Crystal, System, Method, Remark, Result
gaseous Zr(C14H25N2)2(NEt2)2 (C14H25N2 has SMILES CC(=NC1CCCCC1)[N-]C1CCCCC1), "from the crystal with space group P21/c, 4 formula units per primitive cell", rev-vdW-DF2, -, dipole moment 1.62 D; mean Zr-N bond length 2.236 Å
gaseous SiMe(NH2), name: amido(methyl)silicon, ωB97M-V without VV10//ωB97X-D3(BJ), -, dipole moment 1.80 D
isolated In⁰–Au⁰ atom pair, "μ < 0 if Au is δ−, lowest-energy electronic solution found", scalar-relativistic r2SCAN, -, dipole moment (0.4 Å apart) 1.44 D; dipole moment (0.45 Å apart) -0.76 D; dipole moment (0.5 Å apart) -1.11 D; dipole moment (0.6 Å apart) 1.27 D; dipole moment (0.7 Å apart) -0.93 D; dipole moment (0.8 Å apart) -0.93 D
gaseous IrCl3Br, name: bromotrichloroiridium, ωB97M-V without VV10//ωB97X-D3(BJ), a ground state's spin is unsure, dipole moment 0.56 D
isolated N⁰–Cd⁰ atom pair, "μ < 0 if Cd is δ−, lowest-energy electronic solution found", scalar-relativistic r2SCAN, -, dipole moment (0.15 Å apart) -0.57 D; dipole moment (0.2 Å apart) -0.39 D; dipole moment (0.25 Å apart) -0.24 D; dipole moment (0.3 Å apart) 2.10 D; dipole moment (0.35 Å apart) 1.66 D; dipole moment (0.4 Å apart) 0.98 D
gaseous C(OH), name: hydroxocarbon, ωB97M-V without VV10//ωB97X-D3(BJ), -, dipole moment 2.74 D
isolated Fe⁰–Bi⁰ atom pair, "μ < 0 if Bi is δ−, lowest-energy electronic solution found", scalar-relativistic r2SCAN, -, dipole moment (2.4 Å apart) -2.67 D
gaseous Zr(NHSiH2NHSiH2N(CH3)2)(N(CH3)2)3, -, ωB97X-D3(BJ), -, dipole moment 2.69 D
gaseous HfCl2(OtBu), name: (tert-butoxo)dichlorohafnium, ωB97M-V without VV10//ωB97X-D3(BJ), -, dipole moment 3.57 D
gaseous WO2, -, ωB97X-D3(BJ), spin-contaminated, dipole moment 3.84 D
gaseous Ti(CH3)Cl3, -, PBE0-D3(BJ), -, dipole moment 1.55 D; HOMO energy -8.95 eV; calculated HOMO-LUMO gap 5.88 eV; zero-point energy 102.2 kJ/mol; standard entropy at 298 K 374 J/(mol K)
gaseous Mo(NtBu)2(NH2), name: amidobis(tert-butylimido)molybdenum, ωB97M-V without VV10//ωB97X-D3(BJ), -, dipole moment 0.80 D
isolated Ni⁰–Tc⁰ atom pair, "μ < 0 if Tc is δ−, lowest-energy electronic solution found", scalar-relativistic r2SCAN, -, dipole moment (0.7 Å apart) 2.80 D; dipole moment (0.8 Å apart) 2.93 D; dipole moment (0.9 Å apart) 2.72 D; dipole moment (1 Å apart) 2.45 D; dipole moment (1.1 Å apart) 2.61 D; dipole moment (1.2 Å apart) 2.51 D
gaseous Al(C7H11N2)(Me)2 (C7H11N2 has SMILES CN(C)Cc1ccc[n-]1), "from the crystal with space group P21/c, 4 formula units per primitive cell", rev-vdW-DF2, -, dipole moment 4.61 D; mean Al-N bond length 1.984 Å; mean Al-C bond length 1.971 Å
gaseous ZrO, name: zirconium monoxide, ωB97M-V without VV10//ωB97X-D3(BJ), a ground state's spin is unsure; spin-contaminated, dipole moment 3.17 D
gaseous Rh(iPr-amd), "name: (N,N'-diisopropylacetamidinato)rhodium", ωB97M-V without VV10//ωB97X-D3(BJ), a ground state's spin is unsure; spin-contaminated, dipole moment 1.35 D
gaseous TiCl4, -, PBE0-D3(BJ), -, dipole moment 0.00 D; HOMO energy -9.63 eV; calculated HOMO-LUMO gap 5.93 eV; zero-point energy 15.2 kJ/mol; standard entropy at 298 K 351 J/(mol K); harmonic wavenumber of the strongest infrared band 509 cm-1
gaseous MoO2(OSiH2OSiH2Br)Br, -, ωB97X-D3(BJ), -, dipole moment 2.87 D
gaseous [Al(NEt2)3]2, -, PBE0-D3(BJ), -, dipole moment 0.43 D; HOMO energy -5.50 eV; calculated HOMO-LUMO gap 5.24 eV; zero-point energy 2211.8 kJ/mol; standard entropy at 298 K 1017 J/(mol K); harmonic wavenumber of the strongest infrared band 1057 cm-1
gaseous RhCp(chd), "name: (1,3-cyclohexadiene)(cyclopentadienyl)rhodium", ωB97M-V without VV10//ωB97X-D3(BJ), -, dipole moment 0.40 D
gaseous W(SiH2ClO)Cl5, -, ωB97X-D3(BJ), -, dipole moment 2.64 D
gaseous BH2Br, -, ωB97X-D3(BJ), -, dipole moment 0.66 D
gaseous TiPh(NMe2)3, -, PBE0-D3(BJ), -, dipole moment 1.86 D; HOMO energy -6.25 eV; calculated HOMO-LUMO gap 5.40 eV; zero-point energy 880.2 kJ/mol; standard entropy at 298 K 623 J/(mol K); harmonic wavenumber of the strongest infrared band 2975 cm-1
an isolated pair of neutral Na and Ag atoms, "lowest electronic state found, positive if the Ag end is positive", scalar-relativistic r2SCAN, -, dipole moment (0.2 Å apart) -2.25 D; dipole moment (0.25 Å apart) -2.91 D; dipole moment (0.3 Å apart) -3.39 D; dipole moment (0.35 Å apart) -3.98 D; dipole moment (0.4 Å apart) -1.89 D; dipole moment (0.45 Å apart) 0.96 D